Formula  Symmetry  Case  Functional  Remark  Result
AlAs6In5  Pmm2  -  PBEsol  -  shear modulus (Hill average) 27.63 GPa; Young's modulus (Hill average) 71.44 GPa; highest zone-centre vibration of the computed cell 334.4 cm⁻¹; Poisson's ratio (Hill average) 0.293; Vickers hardness (empirical estimate) 4.173 GPa; longitudinal speed of sound in a polycrystal 4.206 km/s
dicopper sulfate  Fddd  2D form, 3 layers  r2SCAN+D4  -  hole mass (harmonic mean over directions) 6.020 m_e
AlCuO6Ti2  R3  -  LDA  -  volume 9 Å³ per atom
Mn5O8  C2/m  neutral Mn vacancy (site 1 of 3), 26-atom cell  PBE  doubtful: this method may have relaxed the cell to another structure than the given one  theoretical widest gap near the Fermi level 0.244 eV; theoretical gap between filled and empty levels 0.244 eV
Nb2C  Pnma  (100) surface, 16.3 Å film  PBEsol  -  work function 3.3 eV
CeTe  Fm-3m  -  PBE  -  magnetic moment 0.5 μB per atom
Mg2SnS3  Immm  -  PBEsol  -  formation energy -1.1 eV per atom
Ge2PdPt  Pmn2_1  (100) surface, 3.6 Å film  PBEsol  -  density of states within about 0.4 eV of the Fermi level 0.411 states/eV per atom
As2GaIn2P  Imm2  -  PBE  -  lattice constant a 4.199 Å; lattice constant b 12.67 Å; lattice constant c 5.971 Å; density 5.020 g/cm³; mean distance to the nearest neighbour 2.512 Å; shortest distance between two atoms 2.464 Å
InGa3Te2Se2  P3m1  Hg substituting for Ga (next to 1 Ga and 3 Se), 1 in 12  PBE+D3(BJ)  doubtful: the moment doesn't fit the electron count, so bands are partly filled on this k-mesh  net spin moment of the cell 0.550 μB; largest spin moment on one atom 0.023 μB
PbPt  P6_3/mmc  -  LDA  -  density of states within about 0.2 eV of the Fermi level 0.525 states/eV per atom; mean Fermi velocity 7.448 10⁵ m/s
Ba2S3  I4_1md  (110) surface, 4.2 Å film  PBEsol  -  surface energy 0.4 J/m²
Ca2Mn3O8  C2/m  Cr-for-Mn substitution (Cr(Mn)) (site 2 of 2), 1 in 6  AM05  -  theoretical gap between filled and empty levels 0.199 eV
AlCHfNb  P-3m1  (10-10) surface, 13.9 Å film  PBE  -  density of states within about 0.2 eV of the Fermi level 0.535 states/eV per atom
O3Rb2Sn2  R-3m  neutral O vacancy (V(O)), 28-atom cell, from the pure elements  PBEsol  doubtful: it includes the strain energy of another functional's geometry  formation energy 4.2 eV
R8 Si  R-3  (11-20) surface, 11.8 Å film, hydrogen-capped  PBE  -  distance between the film's outermost nuclei other than H 11.45 Å; shortest distance between two atoms other than H 2.321 Å